DFT results

According to CCSD(T)//ωB97X-D3(BJ), the gas-phase dissociative electron attachment e⁻ + MgI2 → MgI⁻ + I (remark: not checked against measurements) has a 0 K thermochemical threshold energy of 1.58 eV. According to rev-vdW-DF2//r²SCAN+rVV10, the reaction Si2H5* → SiH2* + SiH3* (decomposition of an adsorbed fragment; the group's SiH3 moves to a surface Ge atom that is three or more bonds from its site, and its Si atom bonds to a surface Ge atom that is two bonds from its site) at the two atoms of one dimer (Ge-Si2H5 and Ge-H) on otherwise adsorbate-free Si(001)-(2×1) capped by one monolayer of Ge (2.36 nm² cell) (remark: r2SCAN+rVV10 missed its lab check on barriers; a lower path may exist; a state with two lone dangling bonds may have a lower, spin-polarized form) has an activation energy Ea of 2.12 eV and an energy barrier of the reverse step of 1.65 eV. At the scalar-relativistic CCSD(T) level, the isolated neutral Ti–Nb diatomic system (lowest electronic state found, classical scattering by the repulsive part of the potential, by centre-of-mass energy) (remark: not checked against measurements; less sure, as one determinant describes the pair poorly) shows a transport cross-section σtr at E = 100 eV of 3.75 Å², a transport cross-section σtr at E = 300 eV of 2.40 Å², a transport cross-section σtr at E = 1000 eV of 1.32 Å² and a transport cross-section σtr at E = 3000 eV of 0.657 Å². According to optB88-vdW//rev-vdW-DF2, Al(C2H5)Cp adsorbed on Al-terminated Al3Ta(110) (remark: the same calculation in rev-vdW-DF2 missed its lab check) has a formation energy w.r.t. Al(s) + CH4(g) + H2(g) of 6.05 eV. At the r²SCAN+rVV10 level, a 4-atom platinum nucleus on the clean TaC(100) surface (lowest heaped or upright form) shows a d_min(Pt-Pt) in the cluster of 2.57 angstrom, a min. distance to a surface carbon atom of 1.95 angstrom, a net Bader charge of the cluster of -1.47 e, a cluster-projected net spin moment, Hirshfeld scheme of 0.0 μB and a metal–support adhesion energy of the whole cluster, with the free cluster held in its adsorbed shape (positive if bound) of 12.20 eV. At the RPBE ΔSCF on r²SCAN+rVV10 geometries level, a Sn atom (bonded to O of the surface) of reacted SnCl4 (split into Cl3Sn (on O and Ru) and Cl (on Ru)) on (2×2)-O_hcp/Ru(0001) at θ_O = 0.25 (coverage 0.99 per nm²) (remark: not checked against measurements; other products may be lower) shows a work-function-corrected Sn 3d5/2 binding energy shift vs. Sn with 4 bonded Cl neighbours in SnCl4 vapour (Φ of the adsorbate-free surface added) of -3.16 eV. At the RPBE level, Al (Fm-3m, no. 225) (in biaxial tension in (111), equal strains in the plane, free along its normal) shows an average biaxial true stress at 12% equibiaxial strain of 5.91 GPa, an average biaxial true stress at 13% equibiaxial strain of 5.82 GPa and an average biaxial true stress at 14% equibiaxial strain of 5.67 GPa. According to r²SCAN+rVV10//rev-vdW-DF2, the reaction Rh(EtCp)(chd)(g) + 69/2 H2O2(g) → Rh(s) + 13 CO2(g) + 43 H2O(g) (chd: 1,3-cyclohexadiene) (remark: this method missed its lab check, putting depositions too far uphill) has a ΔEel for the reaction of -110.42 eV, a Gibbs reaction energy at 200 °C, all gases at 1 bar each of -124.45 eV, a Gibbs reaction energy at 300 °C, all gases at 1 bar each of -127.23 eV and a Gibbs reaction energy at 400 °C, all gases at 1 bar each of -129.92 eV. At the ωB97M-V//PBE0-D3(BJ) level, the gas-phase reaction AlCpI2 → AlCp + I2 (remark: not checked against measurements) shows a reaction enthalpy at 298 K of 295.7 kJ/mol. According to transition-state theory on r²SCAN+rVV10, the reaction WCl5 → WCl4* + Cl* at a full inhibitor layer of acetylacetone (enol) (bound by Hacac → C5H7O2* + ½ H2; 3.4 per nm²) on bare TiN(100) (1.78 nm² cell, gas at 10 Pa) (remark: not checked against measurements; each molecule is taken to wait as the bound ion; the adsorbed precursor is ionized, so this holds only at about one per cell; the product can fall back, so it assumes a further step that takes 1 s; with estimated vibrations) has a log10 of the net rate per site in s⁻¹ at 250 °C, ignoring competing reactions of -9.5, a log10 of the net rate per site in s⁻¹ at 400 °C, ignoring competing reactions of -8.5 and a log10 of the net rate per site in s⁻¹ at 550 °C, ignoring competing reactions of -9.6. According to ωB97M-V/SMD//B3LYP-D4, the second intermediate in the aqueous cleavage of the Si-O bond of SiF2-O in the ring SiF2O(SiH2O) (a cluster model of strained SiO2) by HF2⁻ (3 further explicit waters, etchant at 1 mol/L, associative path; at this point: adduct) has a Si–O(leaving group) Wiberg bond index of 0.37, an IAO charge on the central Si atom of 1.96 e and an IAO partial charge of the leaving oxygen atom of -0.97 e. According to r²SCAN+rVV10 with HSE06 band edges, interstitial Ru (Ru_{i}) in gamma-InSe (R3m, no. 160) (remark: a lower state may be missing; less sure for a partly filled d or f shell) has a transition level ε(1+/0) measured from the VBM of 0.14 eV and a transition level ε(1+/0) measured down from the CBM of 1.02 eV. According to r²SCAN-D4//ωB97X-D3(BJ), the gas-phase ion-pair formation e⁻ + BH2(OEt) → BH(OEt)⁺ + H⁻ + e⁻ (remark: not checked against measurements) has a 0 K thermochemical threshold energy of 9.87 eV. According to transition-state theory on r²SCAN+rVV10 (no better than guessing on published processes), the initial uptake of RuO4 after the inhibitor benzotriazole (100 Pa; a layer with a one-molecule gap in each cell wherever it stays) on clean Cu(111) vs. methylated amorphous SiO2 as a proxy for SiOCH, with Si-CH3 and OH densities of 2.8 and 1.4 nm⁻² (precursor at 10 Pa) (remark: this method missed its lab check on sticking probabilities; first steps on ideal surfaces, not a film's selectivity; one patch of a glass that a learned potential made; the slab may have a lower form; this approach missed its lab check on selectivity; uptake on Cu(111) is rough; uptake on SiOCH may be too low) has a log10 of the Cu(111)/SiOCH uptake rate ratio at 150 °C of 13.2, a log10 of the Cu(111)/SiOCH uptake rate ratio at 250 °C of 11.3 and a log10 of the Cu(111)/SiOCH uptake rate ratio at 350 °C of 9.8. At the unimolecular rate theory on r²SCAN-D4//PBE0-D3(BJ) level, gaseous WOBr (10 Pa in 100 Pa of N2) (remark: the same calculation in ωB97M-V missed its lab check on main-group rates; spin-orbit coupling is treated only roughly; a ground state's spin is unsure) shows a log10 of the upper-bound overall first-order rate of one-step unimolecular decomposition in s⁻¹ at 100 °C of -49.0, a log10 of the upper-bound overall first-order rate of one-step unimolecular decomposition in s⁻¹ at 200 °C of -36.7, a log10 of the upper-bound overall first-order rate of one-step unimolecular decomposition in s⁻¹ at 300 °C of -28.6 and a log10 of the upper-bound overall first-order rate of one-step unimolecular decomposition in s⁻¹ at 400 °C of -23.0. According to DFT-HSE06, an adatom of Cl on free-standing monolayer 2H-WSe2 (remark: such values missed their lab check) has a transition level ε(1+/0) measured from the VBM of -0.11 eV, a transition level ε(1+/0) measured down from the CBM of 2.18 eV, a defect level ε(+1/0) with respect to the vacuum level of -5.58 eV, a transition level ε(0/1-) measured from the VBM of 0.80 eV, a transition level ε(0/1-) measured down from the CBM of 1.28 eV and a defect level ε(0/-1) with respect to the vacuum level of -4.67 eV.